GGA-PBE gives AuGeTl [P6$_{3}$mc] an electronic DOS in a window of about ±0.2 eV centered on the Fermi energy of 0.436 states/eV per atom.

r²SCAN gives O$_{6}$Pb$_{2}$RuTi [Pmm2] (-1.6% biaxial strain in the (001) plane) (remark: doubtful: the k-mesh, or the interpolation on it, may be too coarse) an electronic DOS in a window of about ±0.2 eV centered on the Fermi energy of 0.157 states/eV per atom and a spin polarization around the Fermi energy of -75.31 %.

GGA-PBE gives CoTi [Pm$\bar{3}$m] an electronic DOS in a window of about ±0.2 eV centered on the Fermi energy of 0.876 states/eV per atom, a mean Fermi speed of 3.434 10⁵ m/s and a largest local spin magnetic moment μ$_{spin}$ of 0.937 μ_B.

PBE+D3 gives AlAuBr$_{4}$ [R$\bar{3}$m] an electronic DOS in a window of about ±0.2 eV centered on the Fermi energy of 1.004 states/eV per atom.